| Crystal | System | Theory | Remark | Result |
|---|---|---|---|---|
| Hf single atom + 2 V_S (adjacent, both top layer) in free-standing 1H-WS2 monolayer | - | RPBE on r2SCAN+rVV10 geometries | the same calculation in r2SCAN+rVV10 missed its lab check | maximum binding energy over all sites, relative to the free atom (positive = bound) 5.46 eV; saddle-point energy for permeation relative to the free atom -0.64 eV; most favourable site energy, adatom on the perfect sheet taken as zero -4.13 eV; energy of the penetration transition state referenced to the adatom on the pristine sheet 0.69 eV |
| GaF3(01-12) slab with one more GaF3 unit | reaction Ga* + F* + Hhfac(g) → Ga(hfac)* + HF(g) at the added Ga atom (originally bonded to 6 F), 2.01 nm² surface cell | rev-vdW-DF2//r2SCAN+rVV10 | not checked against measurements | ligand uptake energy (negative = exothermic) -0.48 eV |
| aqueous-phase scission of the Si-O linkage by F⁻ in the Si(CH3)2(OH)-OH cluster representing a low-κ organosilicate dielectric | 3 additional explicit water molecules, 1 M etchant, associative mechanism | ωB97M-V/C-PCM//B3LYP-D4 | this method missed its lab check | free energy of the pre-reaction complex with respect to the isolated reactants at 25 °C 17.2 kJ mol⁻¹; ΔG_TS1 relative to the sum of the isolated reactants (Si–F bond making, T = 25 °C) 75.5 kJ mol⁻¹; Gibbs free energy of the intermediate (adduct) relative to the separated reactants at 25 °C 57.4 kJ mol⁻¹; G_rel(TS2) at 25 °C (Si–O bond rupture, isolated reactants = 0) 89.0 kJ mol⁻¹; ΔG_PC relative to isolated reactants (T = 25 °C) 28.5 kJ mol⁻¹ |
| amorphous In-Ga-Zn oxide (In:Ga:Zn = 2:1:1) | O atom (bonded to 2 Ga and 1 Zn at 1.79 to 2.00 Å), defect-free, quenched sample 7 | r2SCAN with semicore states | such values missed their lab check; a learned potential made the glass | nuclear quadrupole coupling constant C_Q of ¹⁷O 3.71 MHz |
| bare TiN(100) against amorphous SiO2 terminated by 4.1 OH per nm² | initial uptake of tricarbonyl(trimethylenemethane)ruthenium after the inhibitor benzotriazole (100 Pa; a layer with a one-molecule gap in each cell wherever it stays), partial pressure of the precursor: 10 Pa | transition-state theory on optB88-vdW//r2SCAN+rVV10 (no better than guessing on published processes) | r2SCAN+rVV10 missed its lab check on sticking probabilities; first steps on ideal surfaces, not a film's selectivity; one patch of a glass that a learned potential made; the reference surface relaxed to a lower form; the slab has a lower form; this approach missed its lab check on selectivity; uptake on SiO2 may be too low; uptake on TiN(100) is rough | log10 of the uptake rate ratio, TiN(100) versus SiO2, 150 °C -32.9; log10 of the uptake rate ratio, TiN(100) versus SiO2, 250 °C -21.0 |
| bare, unpassivated (100) MgO | C atom (in C3H9Si; bonded to 3 H and Si; one of 3 alike) of reacted SiMe3Cl (split into C3H9Si (on O) and Cl (on Mg)), coverage = 0.71/nm2 | PBEsol ΔSCF on r2SCAN+rVV10 geometries | its lab check passed, but had no case like this; other products may be lower | C 1s core ionization energy (relative to the vacuum level of the surface with no adsorbate, calibrated using one experimental peak) 288.72 eV |
| the 180° domain wall on (010) in polar orthorhombic (Pca21) ZrO2 | with the tetragonal pattern reversed and the polar layers shifted by half a cell, strained across the polar axis by -3% along a and 0% along b | PBEsol | not checked against measurements | domain wall energy 164.3 mJ/m²; E_b for whole-wall migration by one step, oxygen staying within its cation tetrahedron 213.6 mJ/m²; ΔP across the wall (O staying in its cation tetrahedron) 116.7 μC/cm² |
| the gas-phase dissociation AcOEt → OEt + CH3CO | parent molecule: ethyl acetate | ωB97M-V//ωB97X-D3(BJ) | not checked against measurements; a structure keeps a stray imaginary mode | ΔE_diss(0 K) 4.17 eV |
| gas-phase dissociative electron attachment e⁻ + PtMe3 → PtMe2⁻ + CH3 | - | CCSD(T)//ωB97X-D3(BJ) | not checked against measurements | thermodynamic threshold (T = 0 K) 0.28 eV |
| ZnO (P63mc) with Al on 2.78% of the Zn sites (1.2×10²¹ cm⁻³) | periodic array of neutral dopants, at the undoped r2SCAN lattice, no spin-orbit coupling | r2SCAN | not checked against measurements | scattering potential of the dopant for conduction electrons (product of cell volume and r.m.s. matrix element, wave vector change 0.60 Å⁻¹, 1.05 eV from the band edge) 13 eV Å³ |
| reaction Ru(C6H6)(chd)(g) + 1/2 O2(g) → Ru(s) + 2 C6H6(g) + H2O(g) | chd: 1,3-cyclohexadiene | rev-vdW-DF2 | this method missed its lab check, putting depositions too far uphill | reaction energy (electronic) -3.46 eV; ΔG_rxn (200 °C, each gas at 1 bar) -4.56 eV; ΔG_rxn (300 °C, each gas at 1 bar) -4.78 eV; ΔG_rxn (400 °C, each gas at 1 bar) -5.00 eV |
| gas-phase dissociative ionization e⁻ + Rh(MeCp)(CO) → Rh(MeCp) + CO⁺ + 2 e⁻ | - | B2GP-PLYP-D3(BJ)//ωB97X-D3(BJ) | not checked against measurements; a ground state's spin is unsure | thermodynamic threshold (T = 0 K) 16.44 eV |
| the reaction PH2* → PH* + H* on Si-terminated MnP-type RhSi(011) (axes b < a < c) | - | rev-vdW-DF2 | this method missed its lab check | activation energy from the adsorbed reactant 0.46 eV |
| Hf0.5Zr0.5O2 with the monoclinic P21/c structure and dual cation substitution by Ba (6.25%) and Ta (12.5%) | fully relaxed, single Hf13Zr13Ta4Ba2O64 SQS | HSE06 | not checked against measurements; the monoclinic phase is strongly distorted | ε_∞ (mean) 4.40 |
| N_O defect in amorphous InGaZnO4 | on a threefold O site with In neighbors at 2.05, 2.06 and 2.12 Å in the pristine host, Fermi energy at the conduction band edge, with respect to ½N2 and ½O2 | r2SCAN | a learned potential made the glass; not checked against measurements, and a related check on crystals missed; one site in one model | defect formation energy, q = -1 4.27 eV |
| AbA-BcB-stacked bilayer of Janus WSSe (S-W-Se, bottom to top) on WSe2 | anion positions in capital letters, lowest plane first, strained to remove the lattice mismatch | optB86b-vdW | not checked against measurements | electrostatic potential difference (vacuum above minus vacuum below) 573.9 mV; interlayer shear frequency ω_S in the rigid-layer model 16.4 1/cm; layer-breathing phonon frequency with the layers treated as rigid 26.5 1/cm |
| amorphous In-Ga-Zn-O (In:Ga:Zn = 5:1:6) | O atom (bonded to 2 In, 1 Ga and 1 Zn at 1.89 to 2.48 Å), undefected host, quenched structure no. 4 | r2SCAN | such values missed their lab check; a learned potential made the glass | nuclear quadrupole coupling constant C_Q of ¹⁷O -2.79 MHz; quadrupolar asymmetry 0.78 |
| amorphous ternary oxide containing gallium and zinc in a mole ratio of 1 to 5 | Zn atom (neighbours O at 1.96, 1.97, 1.99 and 2.03 Å; nearest metal Zn at 2.63 Å; 2.59 Å from the defect) at interstitial H (charge +1; as a hydroxyl; nearest metals Zn at 2.4 Å, Zn at 2.6 Å, Zn at 2.6 Å, Zn at 2.6 Å and Zn at 2.7 Å) | r2SCAN ΔSCF | not checked against measurements; a learned potential made the glass; without the cell's charged background, about 0.2 eV higher per unit of positive charge | ΔBE(Zn 2p) relative to the Zn mean in the defect-free film -0.02 eV |
| homogeneous gas-phase silylation step Zn(CH3)2 + SiH4 → Zn(SiH3)(CH3) + CH4 | - | ωB97M-V//ωB97X-D3(BJ) | not checked against measurements | 298 K reaction enthalpy -35.7 kJ mol⁻¹; Gibbs free energy change for the reaction at 100 °C and 1 bar -35.5 kJ mol⁻¹; Gibbs free energy change for the reaction at 200 °C and 1 bar -35.3 kJ mol⁻¹; Gibbs free energy change for the reaction at 300 °C and 1 bar -35.0 kJ mol⁻¹; Gibbs free energy change for the reaction at 400 °C and 1 bar -34.7 kJ mol⁻¹ |
| bare, unpassivated (110) RuAl | surface Ru atom (bonded to 6 Al and 4 Ru, and to C and O of the adsorbate; level with the adsorbate-free surface's top heavy atom) beside intact adsorbed hexafluoroacetylacetone (enol), coverage = 1.00/nm2 | RPBE ΔSCF on r2SCAN+rVV10 geometries | its lab check passed, but had no case like this; its calibration, in a metal, may not carry over | E_B(Ru 3d5/2) (E_F = 0, calibrated to one experimental line) 279.07 eV |
| bare Ir(111) | etch step CF4(g) → CF3 (on 1 Ir) + F (on 1 Ir) (CF4 breaking its C-F bond), 1.02 nm² cell | rev-vdW-DF2//r2SCAN+rVV10 | not checked against measurements | E(TS) − E(adsorbed state) 2.09 eV; apparent activation barrier relative to the separated reactants 1.95 eV; reverse activation barrier, E_a,rev 2.03 eV; overall energy barrier (largest energy rise from any state to any later state) 2.09 eV |
| one F adatom on unpassivated Si(100) with buckled Si–Si dimers in a p(2×2) arrangement | - | HSE06+D3(BJ)//r2SCAN+rVV10 | not checked against measurements; D3's coefficients switch near this geometry | E_ad, free-atom reference (negative for exothermic adsorption) -5.410 eV |
| surface reaction MoF2(ads) + H(ads) → MoF(ads) + HF(ads) on Mo(321) | - | rev-vdW-DF2 | this method puts whole depositions too far uphill | reaction energy relative to isolated adsorbed species, without coadsorbate interactions 1.47 eV |
| the reactant complex of the gas-phase reaction CH3CH2OH + SiCl(OSiH3)3 → HCl + Si(OSiH3)3(OCH2CH3) | singlet; second reactant: a molecular model of a chloride; surface modeled: silica | ωB97X-D3(BJ) | - | relative entropy at 298 K and 1 bar (vs. separated reactants) -185.9 J/(mol K); Hirshfeld group charge Q of the atoms originating from the first reactant 0.13 e |
| TiO2 with a rutile-type crystal structure | stress-free, space group P42/mnm, the ideal rutile cell's axes a ≤ b | r2SCAN+rVV10 | this method missed its lab check; undoped rutile TiO2 comes out much too soft | soft-mode frequency along the a axis 110 1/cm; soft TO mode frequency for E ∥ b 110 1/cm; polar soft-mode frequency ω_SM along c 106 1/cm; soft-mode share of the a-axis lattice permittivity 0.99; fraction of the b-axis ionic permittivity due to the soft mode 0.99; c-axis soft-mode contribution normalized to the c-axis ionic dielectric constant 1 |
| wurtzite CoO(0001) with 5.7 bridging OH per nm² (a model of native cobalt oxide) | H2O adsorbed on a full inhibitor layer of acetic acid (bound by AcOH + OH* → C2H3O2* + H2O; 5.7 per nm²), 1.40 nm² supercell | optB88-vdW//r2SCAN+rVV10 | r2SCAN+rVV10 missed its lab check on layers' densities and losses; this method nearly closes the oxide's gap | non-dissociative adsorption energy (negative if bound) -0.62 eV |
| an isolated pair of neutral C and Ag atoms | lowest electronic state found, relative to the separate atoms | scalar-relativistic r2SCAN | not checked against measurements | potential energy of interaction with the atoms 1 Å apart 37.40 eV; potential energy of interaction with the atoms 1.1 Å apart 22.28 eV; potential energy of interaction with the atoms 1.2 Å apart 12.94 eV; potential energy of interaction with the atoms 1.3 Å apart 7.042 eV; potential energy of interaction with the atoms 1.4 Å apart 3.312 eV; potential energy of interaction with the atoms 1.5 Å apart 0.978 eV |
| gaseous MoO2ClI | name: chloroiododioxomolybdenum | ωB97X-D3(BJ) | - | O-Mo-O bond angle 107 degrees |
| gas-phase reaction Ga(GeH3)Cl2 → GaCl2 + GeH3 | - | a collision-limit estimate on ωB97M-V//PBE0-D3(BJ) | not checked against measurements | common logarithm of an upper bound on the high-pressure-limit rate constant in s⁻¹ at 200 °C -12.2; common logarithm of an upper bound on the high-pressure-limit rate constant in s⁻¹ at 300 °C -7.0; common logarithm of an upper bound on the high-pressure-limit rate constant in s⁻¹ at 400 °C -3.3 |
| a-Al2O3 slab with 7.2 surface OH per nm² | methoxo(methyl)bis(methylcyclopentadienyl)hafnium adsorbed, 2.22 nm² supercell | r2SCAN+rVV10 | includes a rearrangement of the surface; one patch of a glass that a learned potential made; the slab has a lower form | minimum O(molecule)–Al(surface) distance 1.86 angstrom; minimum Hf(molecule)–O(surface) distance 2.15 angstrom; maximum adsorption-induced Hf–O bond stretching in the molecule 19 %; net charge of the adsorbed molecule by Bader charge analysis -0.09 e |
| monoclinic hafnium(IV) oxide | complex formed by a nitrogen substitutional on oxygen and an interstitial lithium atom (N_O–Li_i), minimum-energy configuration at every charge state | HSE06 | the pair may not be bound; the supercell may bias an open shell's anisotropy; it may have changed its form; not checked against measurements | strain-induced shift in formation energy under +2% in-plane biaxial strain on (001), q = +3, E_F = E_VBM -300 meV |
| a-SiO2 slab with 4.1 surface OH per nm² | pentakis(dimethylamido)tantalum adsorbed on a full inhibitor layer of bis(dimethylamino)dimethylsilane (bound by SiMe2(NMe2)2 + H* → SiC4H12N* + C2H7N; 2.1 per nm²), less one molecule per cell,, lateral cell area 1.45 nm², under 10 Pa of gas | transition-state theory on rev-vdW-DF2//r2SCAN+rVV10 | not checked against measurements; one patch of a glass that a learned potential made; the reference layer relaxed to a lower form; the slab has a lower form; with estimated vibrations | lg θ_eq for molecular adsorption at 250 °C, with no reactions considered -9.1 |